First-principles data

| crystal | case | method | remark | IR intensity per cell with the field normal to the surface [km/mol] |
|---|---|---|---|---|
| H-terminated Si(110) (apart from the reaction site) | band of the scissor of SiH2 bonded to Cl and Ge (one mode per cell) at the reacting site after the step SiH2Cl2(g) → SiH2Cl* + Cl* (at two bonded surface atoms (bare Ge and bare Ge)), cell covering 1.3 square nanometres | DFT-PBEsol | not checked against measurements; the product may have lower forms | 2.6 |
| α-cristobalite SiO₂(101) surface with 4.9 single silanol groups per nm² | band of the bend of OH bonded to Si (mixed with the motion of the slab's own bonds; one mode per cell) at the reacting site before the step O-MoCl4* + H2O → O-MoCl3(OH)* + HCl (earlier: MoCl5 binds at O-H and loses Cl as HCl), cell covering 1.6 square nanometres | r2SCAN+rVV10 | not checked against measurements | 1.4 |